Calculated properties

We ran r²SCAN+U shifted to the HSE06 gap on MnP3O9 (#9) and found that its static refractive index n(0) is 1.66, its optical dielectric constant is 2.77, its index of refraction at 589 nm is 1.69, its birefringence in the long-wavelength limit is 0.107, its birefringence at 589 nm is 0.132 and its Abbe number Vd is 27.

When Ho2HfS5 (#62) is calculated with r²SCAN shifted to the HSE06 gap, the static refractive index n(0) is 2.77, the optical dielectric constant is 7.67, the index of refraction at 589 nm is 2.99, the birefringence in the long-wavelength limit is 0.050, the birefringence at 589 nm is 0.065 and the energy at which direct absorption first reaches 1 per micrometre is 2.54 eV.

When Ba3H5I (#63) is calculated with r²SCAN shifted to the HSE06 gap, the static refractive index n(0) is 2.00, the optical dielectric constant is 4.00, the index of refraction at 589 nm is 2.08, the birefringence in the long-wavelength limit is 0.010, the birefringence at 589 nm is 0.016 and the Abbe number Vd is 18.

We ran r²SCAN+rVV10 shifted to the HSE06 gap on C11H11ClN4O2 (#9) and found that its static refractive index n(0) is 1.80, its optical dielectric constant is 3.24, its index of refraction at 589 nm is 1.86, its birefringence in the long-wavelength limit is 0.324, its birefringence at 589 nm is 0.382 and its Abbe number Vd is 18.

We ran r²SCAN+rVV10 shifted to the HSE06 gap on SrIn2S4 (#66) and found that its static refractive index n(0) is 2.31, its optical dielectric constant is 5.32, its index of refraction at 589 nm is 2.42, its birefringence in the long-wavelength limit is 0.183, its birefringence at 589 nm is 0.212 and its Abbe number Vd is 15.

When ordered Rb0.5K0.5SnAs (#156) is calculated with r²SCAN+rVV10 shifted to the HSE06 gap, the static refractive index n(0) is 3.04, the optical dielectric constant is 9.22, the index of refraction at 589 nm is 3.69, the birefringence in the long-wavelength limit is 0.350, the birefringence at 589 nm is 1.116 and the energy at which direct absorption first reaches 1 per micrometre is 1.13 eV.

When CsBrCl (#139) is calculated with r²SCAN+rVV10 shifted to the HSE06 gap, the static refractive index n(0) is 1.93, the optical dielectric constant is 3.71, the index of refraction at 589 nm is 2.10, the birefringence in the long-wavelength limit is 0.878, the birefringence at 589 nm is 1.243 and the energy at which direct absorption first reaches 1 per micrometre is 3.30 eV.

When C19H16N4O (#9) is calculated with r²SCAN+rVV10 shifted to the HSE06 gap, the static refractive index n(0) is 1.85, the optical dielectric constant is 3.41, the index of refraction at 589 nm is 1.93, the birefringence in the long-wavelength limit is 0.260, the birefringence at 589 nm is 0.316 and the Abbe number Vd is 12.

We ran r²SCAN+rVV10 shifted to the HSE06 gap on Cd(SH)2 (#2) and found that its static refractive index n(0) is 2.02, its optical dielectric constant is 4.06, its index of refraction at 589 nm is 2.08, its birefringence in the long-wavelength limit is 0.040, its birefringence at 589 nm is 0.057 and its Abbe number Vd is 20.

We ran r²SCAN+rVV10 shifted to the HSE06 gap on Li3Pm3ZrSe8 (#166) and found that its static refractive index n(0) is 2.62, its optical dielectric constant is 6.85, its index of refraction at 589 nm is 2.94, its birefringence in the long-wavelength limit is 0.172, its birefringence at 589 nm is 0.287 and its energy at which direct absorption first reaches 1 per micrometre is 2.31 eV.

When Ag2SiS3 (#15) is calculated with r²SCAN shifted to the HSE06 gap, the static refractive index n(0) is 2.50, the optical dielectric constant is 6.23, the index of refraction at 589 nm is 2.71, the birefringence in the long-wavelength limit is 0.269, the birefringence at 589 nm is 0.417 and the energy at which direct absorption first reaches 1 per micrometre is 2.21 eV.

When ordered AgTe0.5S0.5 (#8) is calculated with r²SCAN+rVV10 shifted to the HSE06 gap, the static refractive index n(0) is 3.43, the optical dielectric constant is 11.8, the index of refraction at 589 nm is 3.56, the birefringence in the long-wavelength limit is 0.838, the birefringence at 589 nm is 0.886 and the energy at which direct absorption first reaches 1 per micrometre is 1.35 eV.

We ran r²SCAN+rVV10 shifted to the HSE06 gap on C14H18Cl2N2 (#5) and found that its static refractive index n(0) is 1.76, its optical dielectric constant is 3.11, its index of refraction at 589 nm is 1.81, its birefringence in the long-wavelength limit is 0.191, its birefringence at 589 nm is 0.219 and its Abbe number Vd is 26.

When LaYO3 (#11) is calculated with r²SCAN shifted to the HSE06 gap, the static refractive index n(0) is 1.85, the optical dielectric constant is 3.44, the index of refraction at 589 nm is 1.89, the birefringence in the long-wavelength limit is 0.037, the birefringence at 589 nm is 0.039 and the Abbe number Vd is 37.

When CsLiPbCl4 (#11) is calculated with r²SCAN shifted to the HSE06 gap with spin–orbit coupling, the static refractive index n(0) is 1.86, the optical dielectric constant is 3.47, the index of refraction at 589 nm is 1.92, the birefringence in the long-wavelength limit is 0.080, the birefringence at 589 nm is 0.088 and the Abbe number Vd is 22.

When LaHoS3 (#11) is calculated with r²SCAN shifted to the HSE06 gap, the static refractive index n(0) is 2.56, the optical dielectric constant is 6.55, the index of refraction at 589 nm is 2.76, the birefringence in the long-wavelength limit is 0.016, the birefringence at 589 nm is 0.026 and the energy at which direct absorption first reaches 1 per micrometre is 2.42 eV.